compound  symmetry  case  theory  remark  result
CsRbKIrBr<sub>6</sub>  F-43m, no. 216  -  PBE0-1/3  doubtful: the cell and its end members may not have kept one structure  formation energy referenced to the Fm-3m phases of Cs<sub>2</sub>KIrBr<sub>6</sub> and Rb<sub>2</sub>KIrBr<sub>6</sub> 0.323 meV/atom
CaCuTeF  P4/nmm, no. 129  +1.5% (001) biaxial strain  PBEsol+SOC  -  wavenumber of the lowest-lying optical phonon at the Brillouin zone centre (negative if imaginary) 28.06 cm-1
1T-ZrTe<sub>2</sub>  P-3m1, no. 164  uniaxially strained by +4.5% along [1-100]  HSE06+D3(BJ)  -  volume 29 A^3/atom
Ta2Si3C5  P3m1  -2.25% uniaxial strain along [0001], other dimensions held  DFT (PBEsol)  -  electronic DOS in a window of about ±0.2 eV centered on the Fermi energy 0.283 states/eV per atom; ΔE vs. the undeformed cell 7.487 meV/atom; uniaxial stress (+ tensile, − compressive) -9.245 GPa
ZnAlSiN3  P21  -  hybrid DFT (HSE06)  -  mean Zn-site bond distance (CN = 5) 2.238 Å
Ba2SrIn2As2P2  Cm  -  hybrid DFT (HSE06)  -  E<sub>form</sub> -0.9 eV atom⁻¹
Ga<sub>2</sub>AsP  Cm, no. 8  -  PET-OMAD-S (machine-learned potential)  -  volume 21 A^3/atom
NaClF<sub>6</sub>  R-3, no. 148  -  PBE0-1/3  without LO-TO splitting  highest optical phonon frequency at Γ 605 cm-1
LuSc<sub>3</sub>S<sub>4</sub>F<sub>4</sub>  I4mm, no. 107  +0.75% (110) biaxial strain  DFT (PBEsol)  without LO-TO splitting  highest optical phonon frequency at Γ 423 cm-1
Be<sub>3</sub>ZnS<sub>2</sub>Se<sub>2</sub>  R3m, no. 160  -3% (0001) biaxial strain  DFT (PBEsol)  -  volume 16 A^3/atom
MgHgZn<sub>2</sub>Se<sub>4</sub>  R3m, no. 160  -  DFT-LDA  -  calculated bandgap 0.3 eV
D022 VAl<sub>3</sub>  I4/mmm, no. 139  -0.5% (110) biaxial strain  DFT (PBEsol)  -  wavenumber of the lowest-lying optical phonon at the Brillouin zone centre (negative if imaginary) 224.6 cm-1